{"compound": "Cd3BeS4", "space_group": "I-42m", "method": "GGA-PBEsol", "average volume per atom [A^3/atom]": 21.5}
{"compound": "VW2MoSi8", "space_group": "Cmmm", "method": "optB86b-vdW", "ΔH_f [eV atom⁻¹]": -0.38}
{"compound": "LaRbKCsI6", "space_group": "R3", "method": "GGA-PBEsol", "remark": "doubtful", "harmonic average of the effective mass of holes over crystal directions [m0]": 5.066}
{"compound": "Sb2Te3", "space_group": "P21/m", "method": "HISS", "remark": "doubtful", "harmonic average of the effective mass of holes over crystal directions [m0]": 0.237, "measured": "Sb2Te3 (R-3m): hole mass 0.34 m_e (300 K)"}
{"compound": "Ta2NbN3", "space_group": "P-62c", "method": "DFT-LDA", "average volume per atom [A^3/atom]": 11.1}
{"compound": "SnPtLi2", "space_group": "F-43m", "method": "HSE", "D(E) averaged from about 0.2 eV below to about 0.2 eV above E_F [states/eV per atom]": 0.287, "average v_F [10⁵ m/s]": 11.07}
{"compound": "NiIrSi4", "space_group": "P4/mmm", "method": "OFR2", "average volume per atom [A^3/atom]": 14.1}
{"compound": "Cu3NbMg2", "space_group": "P4/mmm", "method": "HSE", "lowest optical phonon frequency at Γ (imaginary shown as negative) [1/cm]": 95.98}
{"compound": "ScInAl2N4", "space_group": "R3m", "method": "PET-OMat-S (machine-learned potential)", "stiffness matrix element C44 [GPa]": 108.4, "ν (Hill average)": 0.248, "longitudinal acoustic velocity (polycrystalline average) [km/s]": 8.341, "polycrystalline shear wave velocity [km/s]": 4.829, "Debye temperature Θ_D from the average sound velocity [K]": 732.3}
{"compound": "NbTaK2O6", "space_group": "Imm2", "system": "+2% biaxial strain in the (010) plane, other dimensions held", "method": "GGA-PBEsol", "theoretical direct band gap [eV]": 2.229}
{"compound": "Si3GeC6", "space_group": "Cm", "method": "r²SCAN", "remark": "doubtful: the cell and its end members may not have kept one structure", "enthalpy of mixing ΔH_mix from the C2/m end members Si2C3 and Ge2C3 [meV per atom]": 3.477}
{"compound": "InNaRb2I4", "space_group": "P2/m", "system": "+1.5% biaxial strain in the (100) plane", "method": "r²SCAN", "lowest optical phonon frequency at Γ (imaginary shown as negative) [1/cm]": 22.02, "mean high-frequency relative permittivity": 3.377, "orientationally averaged refractive index in the long-wavelength limit": 1.838}
{"compound": "Sn3HfS5Se3", "space_group": "R3m", "method": "optB88-vdW", "theoretical bandgap [eV]": 0.30}
{"compound": "Cd5MgSe6", "space_group": "R3", "method": "GGA-PBEsol", "remark": "without LO-TO splitting", "highest optical phonon frequency at Γ [1/cm]": 270}
{"compound": "Cu2YP2", "space_group": "P-3m1", "method": "HSE", "remark": "doubtful: it includes the strain energy of another functional's geometry", "ΔH_f [eV atom⁻¹]": -0.80}
{"compound": "LaIBr2", "space_group": "Cmc21", "system": "+1% uniaxial strain along [100]", "method": "rVV10", "lowest optical phonon frequency at Γ (imaginary shown as negative) [1/cm]": 47.39}
{"compound": "L12 Co3Ti", "space_group": "Pm-3m", "system": "-2.4% biaxial strain in the (110) plane", "method": "BLYP+SOC", "maximum local spin moment [μ_B]": 0.142, "maximum absolute local orbital moment [μ_B]": 0.010}
{"compound": "Mo2Ta2Nb3", "space_group": "R-3m", "method": "r2SCAN+SOC", "average volume per atom [A^3/atom]": 17.2}
{"compound": "Pb5SnO8", "space_group": "P-1", "method": "r2SCAN+rVV10", "remark": "doubtful", "harmonic average of the effective mass of holes over crystal directions [m0]": 1.809}
{"compound": "W2Sr3O9", "space_group": "R-3m", "method": "GGA-PBEsol", "electron effective mass m* [m0]": 0.71}
{"compound": "HfBaN2", "space_group": "P4/nmm", "method": "r²SCAN", "compression modulus [GPa]": 114}
{"compound": "Sn2AuIn2", "space_group": "P3m1", "method": "GGA-PBEsol", "remark": "without LO-TO splitting", "highest optical phonon frequency at Γ [1/cm]": 136}
{"compound": "PdTiZr", "space_group": "P4/nmm", "method": "PET-OMat-S (machine-learned potential)", "remark": "doubtful: it relaxed to a cell whose proportions differ from the given one's by over 8%", "average volume per atom [A^3/atom]": 18.2}
{"compound": "ZrHfGeP", "space_group": "R3m", "method": "GGA-PBEsol", "average volume per atom [A^3/atom]": 18.8}